Computed values

According to r2SCAN meta-GGA, cubic zirconia (Fm3̄m, #225) (remark: doubtful: it includes the strain energy of another functional's geometry) has an energy relative to the Pca21 structure of 42.81 meV/atom.
At the DFT (PBEsol) level, BeSiN2 (P3m1) shows an energy relative to the Pca21 structure of 54.22 meV/atom.